r²SCAN on r²SCAN+rVV10 geometries gives the adsorbed product of the step Si-H* + SiH2(NEt2)2 → Si-SiH2(NEt2)* + HNEt2 on Si0.5Ge0.5(100)-(2×1), with one H on each dimer atom (coverage 0.82 per nm²) (remark: one random arrangement of the alloy; the product may have lower forms) a change in vacuum level on adsorption (after minus before) of -0.31 eV.
r²SCAN on r²SCAN+rVV10 geometries predicts that reacted NF3 (split into FNO (with O from the slab, with no bond to the surface) and 2 × F (on Hf)) on hydroxylated m-HfO2(-111) with 2.3 terminal OH, 2.3 bridging OH and 2.3 H2O per nm² (adsorbate coverage of 0.76 per nm²) (remark: other products may be lower) has a change in vacuum level on adsorption (after minus before) of 0.36 eV.
r²SCAN on r²SCAN+rVV10 geometries gives the adsorbed product of the step O-H* + Si2Cl6 → O-Si(SiCl3)Cl2* + HCl (SiCl3 = trichlorosilyl) on Ge(100)-(2×1) slab with one OH at the same end of every dimer in a row and one H at the opposite end (adsorbate coverage of 0.78 per nm²) (remark: the product may have lower forms) a change in vacuum level on adsorption (after minus before) of 0.27 eV.
r²SCAN on r²SCAN+rVV10 geometries predicts that reacted SiCl4 (split into Cl3Si (on Ga and N) and Cl (on Ga)) on pristine GaN (10-10) facet (adsorbate coverage of 1.01 per nm²) (remark: other products may be lower) has a change in vacuum level on adsorption (after minus before) of 0.36 eV.
r²SCAN on r²SCAN+rVV10 geometries predicts that intact adsorbed MeOH on bare wurtzite ZnO(10-10) (coverage 0.75 per nm²) has a change in vacuum level on adsorption (after minus before) of -0.32 eV.
r²SCAN on r²SCAN+rVV10 geometries gives reacted Ti(OMe)4 (turned into C4H12ClO4Ti (with Cl from the slab, on Si)) on Si(100)-(2×1), with one Cl on each dimer atom (coverage 0.85 per nm²) (remark: other products may be lower) a change in vacuum level on adsorption (after minus before) of -1.14 eV.
r²SCAN on r²SCAN+rVV10 geometries predicts that reacted TiCl4 (split into Cl3Ti (on In and O) and Cl (on In)) on clean In2O3(111) (bixbyite, space group Ia-3) (adsorbate coverage of 0.56 per nm²) (remark: other products may be lower) has a change in vacuum level on adsorption (after minus before) of 0.74 eV.
r²SCAN on r²SCAN+rVV10 geometries predicts that the adsorbed product of the step O-GaEt2* + N2O → O-GaEt(OEt)* + N2 (earlier: GaEt3 binds at O-H and loses Et as C2H6) on hydroxylated (010) face of beta-Ga2O3 bearing 5.8 terminal and 5.8 bridging OH groups per square nanometer (adsorbate coverage of 0.73 per nm²) (remark: the product may have lower forms) has a change in vacuum level on adsorption (after minus before) of -0.46 eV.
r²SCAN on r²SCAN+rVV10 geometries gives reacted GaMe3 (split into C2H6Ga (on O) and C2H6 (with CH3 from the slab, with no bond to the surface)) on SiO2(101) (α-cristobalite, 4.9 OCH3 nm⁻²) (adsorbate coverage of 0.61 per nm²) (remark: other products may be lower) a change in vacuum level on adsorption (after minus before) of 0.07 eV.
r²SCAN on r²SCAN+rVV10 geometries predicts that the adsorbed product of the step O-BCl2* + H2O → O-BCl(OH)* + HCl (earlier: BCl3 binds at O-H and loses Cl as HCl) on a-InGaZnO4 with OH coverage of 6.9 nm⁻² (adsorbate coverage of 0.86 per nm²) (remark: one small patch, and a learned potential made the glass; the surface is metastable, as it has a lower form; the product may have lower forms) has a change in vacuum level on adsorption (after minus before) of 0.64 eV.
r²SCAN on r²SCAN+rVV10 geometries predicts that intact adsorbed H2O2 on bare anatase TiO2(101) (coverage 0.86 per nm²) has a change in vacuum level on adsorption (after minus before) of 0.15 eV.
r²SCAN on r²SCAN+rVV10 geometries predicts that intact adsorbed SiH2(NHtBu)2 on bare β-Si3N4(0001) (coverage 0.67 per nm²) (remark: the surface is metastable, as it has a lower form; partly dissociated, with a bond stretched by over 18%; at best metastable, as a reacted form is lower) has a change in vacuum level on adsorption (after minus before) of -1.06 eV.